First-principles data

| crystal | symmetry | functional | remark | result |
|---|---|---|---|---|
| monoclinic AgNa₄O₈Tl₃ | C2/m, no. 12 | r2SCAN meta-GGA | - | n(Tl 6s) per atom summed over filled states 0.8; band center ε_6s − E_VBM of occupied Tl states -5.05 eV; n(Tl 6p) per atom summed over filled states 0.7; band center ε_6p − E_VBM of occupied Tl states -2.75 eV; n(Ag 4d) per atom summed over filled states 9.1; band center ε_4d − E_VBM of occupied Ag states -3.96 eV |
| monoclinic CeK₃Se₆U₂ | C2/m, no. 12 | r2SCAN+rVV10 | - | magnetization 0.22 T |
| YAg2Ga | P63/mmc | r2SCAN meta-GGA | - | unscreened intraband plasma energy 4.75 eV; smallest eigenvalue of the unscreened plasma frequency tensor 3.59 eV; lowest plasmon frequency 1.74 eV; extent of the optically clear region above the plasmon energy 0.00 eV; percentage of solar radiation absorbed by an opaque slab 41 %; visible transmittance T_vis at a film thickness of 10 nm 32 % |
| Ag6ZnSn | Amm2 | r2SCAN meta-GGA | - | ρλ product along the least favorable axis 12.5 ×10⁻¹⁶ Ω m² |
| orthorhombic Br₄GaHg₂K | Fddd, no. 70 | r2SCAN+rVV10 | - | heat of formation -0.9 eV per atom |
| monoclinic Bi₂CoO₅ | C2/c, no. 15 | r2SCAN+U | - | valence-band separation Ev1 − Ev2 within the VBM spin channel 0.00 eV |
| monoclinic Ag₂AtCl₂Cs | P2₁/m, no. 11 | r2SCAN+rVV10 | - | heat of formation -1.1 eV per atom |
| tetragonal F₆Hg₂Pd | P4₂/mnm, no. 136 | r2SCAN meta-GGA | - | mean local plus induced spin moment per Pd atom 2 μB |
| trigonal BaMnO₆Te | P312, no. 149 | r2SCAN+U | - | average Bader charge of Ba 1.71 e; average Bader charge of Mn 2.02 e; average Bader charge of Te 3.40 e; average Bader charge of O -1.19 e |
| orthorhombic CrRuV | Amm2, no. 38 | r2SCAN meta-GGA | - | n(V 3d) per atom summed over filled states 3.8; EF-referenced center of mass of the occupied V 3d partial DOS -2.37 eV; n(Cr 3d) per atom summed over filled states 5.0; EF-referenced center of mass of the occupied Cr 3d partial DOS -2.29 eV; n(Ru 4d) per atom summed over filled states 7.3; EF-referenced center of mass of the occupied Ru 4d partial DOS -3.24 eV |
| orthorhombic CuMg₃Pd₂ | Cmmm, no. 65 | r2SCAN meta-GGA | metallic, and in good metals electrons carry most of the heat | Pugh's ductility index (B/G) 2.94; longitudinal wave velocity 4.68 km s⁻¹; shear wave velocity 2.26 km s⁻¹; mean sound speed 2.54 km s⁻¹; Debye temp. 303 K; lower limit of lattice thermal conductivity 0.82 W/mK |
| YbPb2P2 | R-3m | r2SCAN+rVV10 | - | ρλ product along the least favorable axis 127 ×10⁻¹⁶ Ω m² |
| monoclinic C₅H₄Cl₂Cu₃N₃ | P2₁/m, no. 11 | r2SCAN+rVV10 | - | heat of formation -0.1 eV per atom |
| cubic Al₁₇Cr₁₂ | I4̄3m, no. 217 | r2SCAN meta-GGA | - | net magnetization 0.0 μ_B/atom |
| RaSnS3 | Pnma | r2SCAN+rVV10 | - | n(Sn 5s) per atom summed over filled states 1.2; band center ε_5s − E_VBM of occupied Sn states -7.77 eV; n(Sn 5p) per atom summed over filled states 2.0; n(S 3p) per atom summed over filled states 4.9; band center ε_3p − E_VBM of occupied S states -1.86 eV |
| rhombohedral ISbSrZn | R3̄m, no. 166 | r2SCAN+rVV10 | - | heat of formation -1.1 eV per atom |
| triclinic ClO₉ReS₂ | P1̄, no. 2 | r2SCAN+rVV10 | - | n(O 2p) per atom summed over filled states 4.7; band center ε_2p − E_VBM of occupied O states -2.73 eV |
| monoclinic BiO₁₂P₄Rb | C2/c, no. 15 | r2SCAN meta-GGA | - | average Bader volume of Rb 26.1 Å³; average Bader volume of Bi 16.3 Å³; average Bader volume of P 2.9 Å³; average Bader volume of O 16.0 Å³ |
| K2NpO2Br4 | C2/m | r2SCAN+rVV10 | - | mean atomic volume 28 Å3/atom |
| monoclinic B₄Be₂Zr₃ | C2/m, no. 12 | r2SCAN meta-GGA | - | imaginary dielectric function ε2 (interband only) at 0.5 eV 41; imaginary dielectric function ε2 (interband only) at 0.75 eV 30; imaginary dielectric function ε2 (interband only) at 1 eV 19; imaginary dielectric function ε2 (interband only) at 1.25 eV 15; imaginary dielectric function ε2 (interband only) at 1.5 eV 13; imaginary dielectric function ε2 (interband only) at 2 eV 9.4 |
| tetragonal Au₄Nb₅Si₄ | I4/m, no. 87 | r2SCAN meta-GGA | - | G 65.9 GPa; Young modulus 176 GPa; Poisson ratio 0.34; ρ 10.7 g/cm^3; bulk modulus B 180 GPa; universal anisotropy 0.63 |
| LaYNi2P2 | P-3m1 | r2SCAN meta-GGA | - | average Bader volume of La 20.9 Å³; average Bader volume of Y 14.4 Å³; average Bader volume of Ni 15.1 Å³; average Bader volume of P 21.1 Å³ |
| hexagonal MoN₄WZn₂ | P6̄m2, no. 187 | r2SCAN meta-GGA | - | mean atomic volume 10 Å3/atom |
| Cu2CdSnTe4 | I-42m | r2SCAN+rVV10 | - | n(Cu 3d) per atom summed over filled states 9.8; band center ε_3d − E_VBM of occupied Cu states -2.35 eV; n(Cd 4d) per atom summed over filled states 10; band center ε_4d − E_VBM of occupied Cd states -9.09 eV; n(Sn 5s) per atom summed over filled states 1.4; band center ε_5s − E_VBM of occupied Sn states -8.38 eV |
| tetragonal CaZn₁₂ | I4/mmm, no. 139 | r2SCAN meta-GGA | - | reflection dip wavelength λ_dip 710 nm; minimum reflectance of the dip 70 % |
| rhombohedral NiTeZn | R3m, no. 160 | r2SCAN+rVV10 | - | σ_abs/V for a small spherical nanoparticle in water at λ = 400–700 nm 20 μm²/μm³; σ_abs/V for a small spherical nanoparticle in water at λ = 700–1350 nm 7.6 μm²/μm³ |
| tetragonal AuPt₆Rh | P4/mmm, no. 123 | r2SCAN meta-GGA | - | Rh spin moment magnitude (with SOC) 0.95 μB; Pt spin moment magnitude (with SOC) 0.25 μB; total spin magnetic moment with spin-orbit coupling 2.40 μB per formula unit |
| FeAgAl2 | P4/mmm | r2SCAN meta-GGA | - | Drude plasma frequency 4.76 eV; root mean square (RMS) electron velocity on the Fermi surface 6.39 ×10⁵ m/s; figure of merit ρ0λ 14.6 ×10⁻¹⁶ Ω m²; min. plasma freq. 3.53 eV; maximum plasma frequency 5.27 eV; electrical resistivity times electron mean free path (ρ·λ) for transport along the best axis 12.2 ×10⁻¹⁶ Ω m² |
| monoclinic As₄Mg₃Rb₂Sn | Cm, no. 8 | r2SCAN+rVV10 | - | n(Rb 4p) per atom summed over filled states 6.0; EF-referenced center of mass of the occupied Rb 4p partial DOS -11.53 eV; n(Sn 5s) per atom summed over filled states 1.3; EF-referenced center of mass of the occupied Sn 5s partial DOS -7.98 eV; n(Sn 5p) per atom summed over filled states 2.3; n(As 4s) per atom summed over filled states 1.7 |
| monoclinic AlAu₆Ge₂ | C2/m, no. 12 | r2SCAN meta-GGA | - | calculated fundamental gap including spin–orbit effects 0.00 eV |
| Y2ScPd | P4/mmm | r2SCAN meta-GGA | - | G 30.8 GPa; Young modulus 79.3 GPa; Poisson ratio 0.29; ρ 5.34 g/cm^3; bulk modulus B 60.7 GPa; universal anisotropy 0.38 |
| Er2Mn2O7 | Fd-3m | r2SCAN+U | - | electric field gradient Vzz at Mn 2.76 ×10²¹ V/m²; Mn-site field-gradient asymmetry parameter 0.00; magnitude of the Mn quadrupole coupling constant 22.0 MHz; highest-frequency Mn NQR line 6.60 MHz |